First-principles data

## gas-phase oxidative addition Rh(acac)(cod) + NH3 → RhH(acac)(NH2)(cod), acac: acetylacetonate, cod: 1,5-cyclooctadiene
PBE0-D3(BJ)//ωB97X-D3(BJ) results
remark: the same calculation in ωB97M-V missed its lab check on activation energies
ΔH‡(298 K) relative to separated reactants on the singlet surface: 163.5 kJ/mol

## the gas-phase reaction HfCpCl3 + Si(NH2)(OSiH3)3 → Hf(NHSi(OSiH3)3)Cl3 + CpH, second reactant: a molecular model of an amino group on oxide; surface modeled: silicon oxynitride
ωB97M-V//ωB97X-D3(BJ) results
remark: not checked against measurements; another of the model's groups binds in the highest saddle, which may lie too low
ΔH‡(298 K) relative to separated reactants on the singlet surface: 77.4 kJ/mol

## the gas-phase reaction MoOCl3 + SiH4 → Mo(O)HCl2 + SiH3Cl
r2SCAN-D4//PBE0-D3(BJ) results
remark: not checked against measurements
enthalpy of activation, ΔH‡, at T = 298 K for a single step, with separated reactants as the zero of enthalpy: 51.1 kJ/mol

## gas-phase reaction MoCl5 + HOSiH2OSiH2OH → Mo(OSiH2OSiH2OH)Cl4 + HCl, path: proton relay through the neighboring OH; second reactant: a molecular model of a pair of neighbouring silanols; surface modeled: silica
ωB97M-V//ωB97X-D3(BJ) results
remark: not checked against measurements; the direct proton transfer may be lower
enthalpy of activation at 298 K (doublet pathway, from separated reactants): -21.3 kJ/mol

## gas-phase reaction WO2F2 + SiH4 → WO2HF + SiH3F
CCSD(T)//PBE0-D3(BJ) results
remark: not checked against measurements
enthalpy of activation, ΔH‡, at T = 298 K for a single step, with separated reactants as the zero of enthalpy: 63.1 kJ/mol

## the gas-phase reaction La(dmap)3 + H2O → La(OH)(dmap)2 + Hdmap, dmap: 1-dimethylamino-2-propoxo
ωB97M(2)//PBE0-D3(BJ) results
remark: not checked against measurements; the saddle lies below the separated products; the reactants first form a complex; the barrier from the reactants' complex may be much higher
enthalpy of activation, ΔH‡, at T = 298 K for a single step, with separated reactants as the zero of enthalpy: -59.0 kJ/mol

## the gas-phase ligand exchange SiHCl3 + SiH(CH3)3 → SiH2Cl2 + SiCl(CH3)3
PW6B95-D3(BJ)//ωB97X-D3(BJ) results
remark: not checked against measurements
ΔH‡(298 K) relative to separated reactants on the singlet surface: 144.6 kJ/mol

## gas-phase reaction Hf(NEt2)4 + H2O → Hf(NEt2)3(OH) + HNEt2
r2SCAN-D4//PBE0-D3(BJ) results
remark: not checked against measurements; the reactants first form a complex; the barrier from the reactants' complex may be much higher
enthalpy of activation, ΔH‡, at T = 298 K for a single step, with separated reactants as the zero of enthalpy: -32.3 kJ/mol

## the gas-phase reaction GeCl3(NiPr2) → GeCl3(NHiPr) + propene
PBE0-D3(BJ) results
remark: not checked against measurements
one-step enthalpy of the transition state relative to the reactants at 298 K: 265.4 kJ/mol
one-step activation entropy at 298 K and 1 bar: 9 J/(mol K)

## the gas-phase oxidative addition RhCl(CO) + NH3 → RhH(NH2)Cl(CO)
PBE0-D3(BJ)//ωB97X-D3(BJ) results
remark: the same calculation in ωB97M-V missed its lab check on activation energies
ΔH‡(298 K) relative to separated reactants on the singlet surface: 26.0 kJ/mol

## the gas-phase reaction Zr(NMe2)3(OEt) → Zr(NMe2)3(OH) + C2H4
ωB97M-V//PBE0-D3(BJ) results
remark: not checked against measurements
one-step enthalpy of the transition state relative to the reactants at 298 K: 276.8 kJ/mol
one-step free-energy barrier, ΔG‡, at T = 298 K and p = 1 bar: 278 kJ/mol
one-step free-energy barrier, ΔG‡, at T = 500 K and p = 1 bar: 279 kJ/mol
one-step free-energy barrier, ΔG‡, at T = 700 K and p = 1 bar: 279 kJ/mol

## the gas-phase reaction SbEt3 + HF → SbEt2F + C2H6
PBE0-D3(BJ) results
remark: not checked against measurements; the barrier from the reactants' complex may be much higher
enthalpy of activation, ΔH‡, at T = 298 K for a single step, with separated reactants as the zero of enthalpy: 119.6 kJ/mol
ΔS‡ (298 K, 1 bar), one step, relative to separated reactants: -137 J/(mol K)

## the gas-phase protolysis Rh(CH2CHCHCH2)Cp + N2H4 → Rh(CH2CHCHCH2)(NH2NH) + CpH
ωB97M-V//ωB97X-D3(BJ) results
remark: this method missed its lab check on activation energies; the saddle lies below the separated products
ΔH‡(298 K) relative to separated reactants on the singlet surface: 142.5 kJ/mol

## gas-phase reaction BiH2(NMe2) → BiH + HNMe2
r2SCAN-D4//PBE0-D3(BJ) results
remark: not checked against measurements; the products need a change of spin
one-step enthalpy of the transition state relative to the reactants at 298 K: 123.7 kJ/mol

## gas-phase reaction Al(dmap)Cl2 → Al(CH3N(CH2)CH3)Cl2 + CH3CHO, dmap: 1-dimethylamino-2-propoxide
ωB97M(2)//PBE0-D3(BJ) results
remark: the same calculation in ωB97M-V missed its lab check on main-group barriers; the saddle lies below the separated products
Eyring activation enthalpy at 298 K (single step): 266.0 kJ/mol

## metathesis reaction SiH2I2 + SiH3N(CH3)2 → SiHI2N(CH3)2 + SiH4 in the gas phase
PW6B95-D3(BJ)//ωB97X-D3(BJ) results
remark: not checked against measurements; part of the path wasn't followed, so the barrier may be higher
ΔH‡(298 K) relative to separated reactants on the singlet surface: 62.5 kJ/mol

## the gas-phase reaction GeEtCl3 → GeHCl3 + C2H4
r2SCAN-D4//PBE0-D3(BJ) results
remark: not checked against measurements
one-step enthalpy of the transition state relative to the reactants at 298 K: 345.8 kJ/mol

## gas-phase reaction MoOF4 + SiH3OH → Mo(OSiH3)(OH)F4, second reactant: a molecular model of a lone silanol, in its smallest model; surface modeled: silica
PW6B95-D3(BJ)//ωB97X-D3(BJ) (ωB97X-V for some structures) results
remark: not checked against measurements
ΔH‡(298 K) relative to separated reactants on the singlet surface: 85.9 kJ/mol

## gas-phase reaction NiI2 + SiH4 → NiHI + SiH3I
CCSD(T)//PBE0-D3(BJ) results
remark: not checked against measurements; the saddle lies below the separated products; the program warned about an electronic state; a large T1 diagnostic; oxidative addition wasn't searched
enthalpy of activation, ΔH‡, at T = 298 K for a single step, with separated reactants as the zero of enthalpy: 63.4 kJ/mol

## gas-phase reaction Ni(tmeda)Cl2 → Ni(CH3N(CH2)CH2CH2N(CH3)CH3)Cl + HCl, tmeda: tetramethylethylenediamine
ωB97M(2)//PBE0-D3(BJ) results
remark: the same calculation in ωB97M-V missed its lab check on main-group barriers; the saddle lies below the separated products; a bond opens before this saddle, over an unknown barrier
Eyring activation enthalpy at 298 K (single step): 206.5 kJ/mol

## the gas-phase reaction Ge(OEt)4 → GeH(OEt)3 + MeCHO
PBE0-D3(BJ) results
remark: not checked against measurements
one-step enthalpy of the transition state relative to the reactants at 298 K: 244.6 kJ/mol
one-step activation entropy at 298 K and 1 bar: -8 J/(mol K)

## gas-phase reaction Ru(C2H5)Cp(CO)2 + SiF(OSiH3)3 → RuCpF(CO)2 + Si(OSiH3)3(CH2CH3), second reactant: a molecular model of a fluoride; surface modeled: silica
ωB97M-V//ωB97X-D3(BJ) results
remark: not checked against measurements; part of the path wasn't followed, so the barrier may be higher
ΔH‡(298 K) relative to separated reactants on the singlet surface: 181.8 kJ/mol

## gas-phase reaction AlMe2(NHiPr) → AlHMe2 + HN=CMe2
PBE0-D3(BJ) results
remark: not checked against measurements; the saddle lies below the separated products
one-step enthalpy of the transition state relative to the reactants at 298 K: 127.6 kJ/mol
one-step activation entropy at 298 K and 1 bar: -15 J/(mol K)

## the gas-phase oxidative addition CuCl + HCl → CuHCl2
ωB97M-V//ωB97X-D3(BJ) results
remark: this method missed its lab check on activation energies
enthalpic barrier at 298 K from infinitely separated reactants along the triplet reaction path: 251.6 kJ/mol

## metathesis reaction SiH3N(CH3)2 + AlI3 → SiH2IN(CH3)2 + AlHI2 in the gas phase
r2SCAN-D4//ωB97X-D3(BJ) results
remark: not checked against measurements; the saddle lies below the separated products
ΔH‡(298 K) relative to separated reactants on the singlet surface: 16.8 kJ/mol

## gas-phase reaction TiCp(NMe2)3 + H2O → Ti(NMe2)3(OH) + CpH
r2SCAN-D4//PBE0-D3(BJ) results
remark: not checked against measurements; the barrier from the reactants' complex may be much higher
enthalpy of activation, ΔH‡, at T = 298 K for a single step, with separated reactants as the zero of enthalpy: 62.9 kJ/mol

## gas-phase reaction Zr(nPr)(OMe)3 → ZrH(OMe)3 + propene
ωB97M(2)//PBE0-D3(BJ) results
remark: not checked against measurements
one-step enthalpy of the transition state relative to the reactants at 298 K: 129.2 kJ/mol

## gas-phase reaction CH2ICHO → CH2CO + HI
PBE0-D3(BJ)//ωB97M-V results
remark: the same calculation in ωB97M-V missed its lab check on main-group barriers
Eyring activation enthalpy at 298 K (single step): 196.4 kJ/mol

## the gas-phase reaction Ru(C6H6) + C6H5OH → RuH(OC6H5)(C6H6), second reactant: a molecular model of a phenolic hydroxyl; surface modeled: an oxidised carbon mask, or a resist
ωB97M-V//ωB97X-D3(BJ) (ωB97X-V for some structures) results
remark: not checked against measurements; another of the model's groups binds in the highest saddle, which may lie too low
ΔH‡(298 K) relative to separated reactants on the singlet surface: -43.3 kJ/mol

## formation of Mo(N(CH3)2)3(SiH3) and HN(CH3)2 from Mo(N(CH3)2)4 and SiH4 in the gas phase
r2SCAN-D4//ωB97X-D3(BJ) (ωB97X-V for some structures) results
remark: not checked against measurements
ΔH‡(298 K) relative to separated reactants on the singlet surface: 101.3 kJ/mol

## gas-phase reaction Hf(CH3O)(MeCp)2(CH3) → Hf(cyclo[C(CH2)CHCHCHCH])(MeCp)(CH3) + CH3OH
r2SCAN+rVV10//PBE0-D3(BJ) results
remark: the same calculation in ωB97M-V missed its lab check on main-group barriers; the saddle lies below the separated products
Eyring activation enthalpy at 298 K (single step): 185.4 kJ/mol

## gas-phase protolysis Ru(EtCp)(dmpd) + N2H4 → Ru(NH2NH)(EtCp) + Hdmpd, Hdmpd: 2,4-dimethyl-1,3-pentadiene, dmpd: 2,4-dimethylpentadienyl
PW6B95-D3(BJ)//ωB97X-D3(BJ) results
remark: the same calculation in ωB97M-V missed its lab check on activation energies; the saddle lies below the separated products
ΔH‡(298 K) relative to separated reactants on the singlet surface: 84.7 kJ/mol